Simulation summary

Crystal & Symmetry & System & Method & Remark & Result & experimental value \\
\hline
monoclinic Ga$_{3}$In$_{2}$As$_{5}$ & Cm & cadmium-on-indium substitution (Cd$_{\mathrm{In}}$) (site 1 of 2), substitution level 1/6 & PET-MAD-S 1.6 (machine-learned potential) & - & substitutional energy 0.76 eV & - \\
diamond cubic silicon(110) slab & Fd$\bar{3}$m & 5.8 Å layer with hydrogen surface passivation & SCAN & - & electron affinity χ 3.31 eV & - \\
Ag2Sb2TeSe3 & I4/mmm & - & SevenNet-l3i5 (machine-learned potential) & - & ΔE$_{f}$ -0.10 eV per atom & - \\
InGaSeTe & - & sheet & HSE06@PBE & - & calculated energy band gap 2.14 eV & - \\
ScAlN2 & Cmmm & neutral N vacancy (next to 2 Al and 4 Sc), under +1.6% of biaxial strain in the (110) plane ({100} on the underlying cubic axes), 32-atom cell, from the pure elements & LDA & doubtful: it includes the strain energy of another functional's geometry & formation energy E$_{f}$ 4.25 eV & - \\
chalcopyrite silver gallium sulfide(110) slab & I$\bar{4}$2d & thickness t = 4.1 Å & PBE & - & electron affinity χ 3.86 eV & - \\
monoclinic MnTi$_{2}$Ca$_{2}$O$_{8}$(110) slab & C2/m & thickness t = 10.4 Å & SevenNet-l3i5+D3(BJ) (machine-learned potential) & - & E$_{surf}$ 1.14 J/m² & - \\
monoclinic BiSb$_{3}$Te$_{6}$ & Pm & two-dimensional (2D) nanosheet, thickness of 2 layers & PET-OMat-S+D3(BJ) (machine-learned potential) & - & cleavage energy 0.39 J/m² & - \\
orthorhombic Ti$_{3}$HfN$_{4}$ & Cmmm & zirconium-on-titanium substitution (Zr$_{\mathrm{Ti}}$) (site 1 of 2), substitution level 1/12 & r2SCAN & - & DOS within ~0.4 eV of E$_{F}$ 0.404 states/eV per atom & - \\
IrSi2 & Fm-3m & - & PET-OMat-S (machine-learned potential) & - & average volume per atom 15.6 Å³/atom & - \\
C54 TiSi2 & Fddd & (010) surface, 6.1 Å film & PBEsol & - & work function φ 4.74 eV & TiSi2 (Fddd): work function 3.95 eV \\
hexagonal CaKCO$_{3}$F(11$\bar{2}$0) slab & P$\bar{6}$m2 & thickness t = 10.3 Å & HSE06@PBE & - & electron affinity χ 1.43 eV & - \\